crystal & symmetry & case & functional & remark & result \\
\hline
rhombohedral BaSrPtZn & R3m & - & r2SCAN+D3(BJ)-ATM & doubtful & average Fermi velocity 3.244 10⁵ m/s \\
orthorhombic MgCd$_{2}$S$_{2}$Se & Imm2 & - & HSE06 & - & computed electronic band gap 2.44 eV \\
ilmenite CdSnO$_{3}$ & R-3 & ε_[11-20] = -1.5%, uniaxial & MACE-MPA-0 (machine-learned potential) & - & E$_{strain}$ 1.468 meV atom⁻¹; applied uniaxial stress (σ > 0 for tension) -2.282 GPa \\
orthorhombic Ta$_{2}$Mo$_{3}$ & Fmmm & - & r2SCAN & - & lowest zone-centre optic mode frequency (negative when imaginary) 81.15 cm⁻¹ \\
monoclinic Ga$_{4}$Se$_{3}$S$_{2}$ & C2/m & - & HSE06 & - & cell volume per atom 20.4 Å3/atom \\
tetragonal V$_{8}$Pd & I4/mmm & pressure: 4.5 GPa & MEAM (force field) & - & lowest zone-centre optic mode frequency (negative when imaginary) 134.2 cm⁻¹ \\
tetragonal NaBaTa$_{2}$O$_{6}$ & P4/mmm & - & r2SCAN+SOC & - & electronic DOS in a window of about ±0.2 eV centered on the Fermi energy 0.170 states/eV per atom \\
rhombohedral Na$_{2}$SiSeO$_{6}$ & R3 & +1.5% isotropic strain within the (11-20) plane & r2SCAN & - & lowest zone-centre optic mode frequency (negative when imaginary) 191.2 cm⁻¹; direction-averaged optical dielectric constant 3.049; static refractive index n(0) averaged over directions 1.746 \\
ScGaN2 & P-3m1 & - & HSE06 & - & computed lowest direct bandgap 2.094 eV \\
tetragonal CuIn$_{5}$ & P4/mmm & - & PBEsol & - & computed electronic band gap 0.00 eV \\
monoclinic MgAu$_{2}$SnSe$_{3}$Te & Cm & - & r2SCAN+SOC & - & enthalpy of formation -0.39 eV per atom \\
orthorhombic GeSi$_{5}$ & Imm2 & - & PET-OMAD-S (machine-learned potential) & - & Debye temperature Θ$_{D}$ from the average sound velocity 496.7 K \\
trigonal Ti$_{2}$CO & P-3m1 & - & PBEsol & without LO-TO splitting & highest-frequency Γ mode without LO–TO splitting 697 cm⁻¹ \\
trigonal ZrSiC$_{2}$ & P3m1 & -2.4% isotropic strain within the (0001) plane & AM05 & - & E$_{strain}$ 11.06 meV atom⁻¹; half-trace of the in-plane stress tensor (compression negative) -5.772 GPa \\
rhombohedral Pd$_{5}$Ge & R32 & in the unit cell of Pd$_{5}$Sn & HSE06 & - & computed electronic band gap 0.00 eV \\
orthorhombic Sc$_{2}$Zn$_{2}$Sn & Cmmm & - & PET-OMat-S (machine-learned potential) & without LO-TO splitting & highest-frequency Γ mode without LO–TO splitting 241 cm⁻¹ \\